DFT results

Within r2SCAN meta-GGA, Cu3NbS2Te2 (Cmm2) is found to have a compression modulus of 39 GPa. Within GGA-PBEsol, intermetallic Y₃RuAl₃Sn₂ (P6̄2m, hexagonal) is found to have a softest optical mode frequency at q = 0 (negative if unstable) of 111.2 cm^-1, a basal-plane ρ_e-ph at 300 K of 72.55 micro-ohm cm, a ρ_c (phonon-limited, 300 K) of 55.50 micro-ohm cm, a λ of 0.316 and a mean free path of electrons at 300 K of 5.546 nm. Within GGA-PBEsol, Al₄AsP₂Sb (Amm2, orthorhombic) is found to have an enthalpy of formation of -0.4 eV per atom. AlGaP2 (P-4m2) (3 + 3 superlattice) was studied in r2SCAN meta-GGA, where its cell volume per atom equals 20 Å³/atom. Within GGA-PBEsol, NaLiSrSiO4 (I-4) (-1% biaxial strain in the (001) plane) is found to have an elastic strain energy of 1.058 meV atom⁻¹ and an average in-plane stress (tensile positive) of -1.422 GPa. Within HSE06 hybrid DFT, the aluminum phosphide Al₂P (C2/m, monoclinic) is found to have a cell volume per atom of 17 Å³/atom. intermetallic SrLaAg₂Ga₂ (P3̄m1, trigonal) was studied in HSE06 hybrid DFT, where its cell volume per atom equals 26 Å³/atom. the cesium rubidium tin oxide CsRbSn₂O₃ (C2, monoclinic) was studied in r2SCANh, where its calculated lowest direct bandgap equals 2.276 eV. Within MACE-MPA-0 (machine-learned potential), the calcium gold aluminum silicide Ca₃AuAl₃Si₂ (P6̄2m, hexagonal) is found to have a compression modulus of 74 GPa. Within GGA-PBEsol, intermetallic Mg₂PtSn (P4/mmm, tetragonal) is found to have a cell volume per atom of 19 Å³/atom. intermetallic Mg₂NbPd₃ (P4/mmm, tetragonal) (+2% biaxial strain in the (100) plane) was studied in optB86b-vdW, where its electronic density of states near the Fermi level (within about 0.2 eV) equals 0.449 states/eV per atom and its average in-plane stress (tensile positive) equals 4.458 GPa. Within HSE06 hybrid DFT, Mg₂SSe₄TeZn₄ (C2/m, monoclinic) (on the lattice of Mg2Cd4TeSSe4) is found to have a calculated lowest direct bandgap of 0.275 eV. CHfN₂Zr₂ (I4mm, tetragonal) was studied in GGA-PBEsol (remark: without LO-TO splitting), where its maximum zone-center phonon frequency (no LO-TO splitting) equals 571 cm^-1. AgSn2 (P63/mmc) was studied in MACE-MPA-0 (machine-learned potential), where its cell volume per atom equals 25 Å³/atom. Within MS2, intermetallic TiPtAuLi (I4̄m2, tetragonal) (on the lattice of TiPtAuCu) (remark: doubtful: the average over energy may be far from the value at the Fermi level itself, and can even change the other way) is found to have an electronic density of states near the Fermi level (within about 0.2 eV) of 0.317 states/eV per atom. the indium aluminum gallium telluride In₂AlGaTe₄ (C2, monoclinic) was studied in r2SCAN meta-GGA, where its shear modulus (VRH average) equals 6.71 GPa, its E_VRH equals 16.09 GPa, its ν_VRH equals 0.199, its polycrystalline longitudinal elastic wave velocity v_l equals 1.912 km/s, its transverse elastic wave velocity in the polycrystal equals 1.172 km/s and its Debye characteristic temperature from elastic data equals 117.1 K.